Q: What does r2SCAN give for monteponite (cadmium oxide)?
A: The magnetization M is 0.0 μ_B/atom.

Q: What does r²SCAN+U give for O3-sodium cobalt oxide?
A: The magnetization M is 0.0 μ_B/atom.

Task: estimate the r2SCAN result for KHo2CuSe4 (space group Cmcm) (remark: 4f moments left out).
Answer: magnetization M 0.0 μ_B/atom

Q: What does r²SCAN+U give for Fe11Ti5O24 (space group P1)?
A: The magnetization M is 0.5 μ_B/atom.

Q: What does r²SCAN+U give for Na3CuFe2O6 (space group C2/m)?
A: The magnetization M is 0.0 μ_B/atom.

Q: What does r2SCAN give for CaBe2As2 (space group P-3m1)?
A: The magnetization M is 0.0 μ_B/atom.

Task: estimate the HSE06 result for NaSi2N3 (space group Cmc21).
Answer: magnetization M 0.0 μ_B/atom

Task: estimate the r²SCAN+U result for ilmenite-type cobalt(II) titanate.
Answer: magnetization M 0.0 μ_B/atom

Q: What does r²SCAN+rVV10 give for Mg2PtO4 (space group Imma)?
A: The magnetization M is 0.0 μ_B/atom.

Q: What does HSE06 give for hexagonal ErInO3 (remark: 4f moments left out)?
A: The magnetization M is 0.0 μ_B/atom.

Task: estimate the r2SCAN result for LuRu2Si2 (space group I4/mmm).
Answer: magnetization M 0.0 μ_B/atom

Task: estimate the r²SCAN+rVV10 result for thallium(I) orthoborate (Tl3BO3) (space group P63/m).
Answer: magnetization M 0.0 μ_B/atom

Q: What does r2SCAN give for TmMn2O6 (space group P-31m) (remark: 4f moments left out)?
A: The magnetization M is 0.6 μ_B/atom.

Q: What does r²SCANh give for Ag6(TeO6)(O2) (space group P-1)?
A: The magnetization M is 0.0 μ_B/atom.

Task: estimate the r2SCAN result for Ca8N5 (space group C2/m) (remark: the magnetic order is undecided).
Answer: magnetization M 0.1 μ_B/atom

Task: estimate the HSE06+D3 result for enargite-type copper thiophosphate.
Answer: magnetization M 0.0 μ_B/atom